The (010) facet of AgAlSr2 [P21/m] (11.6 Å thick layer) was studied in r2SCAN, where its workfunction equals 2.73 eV.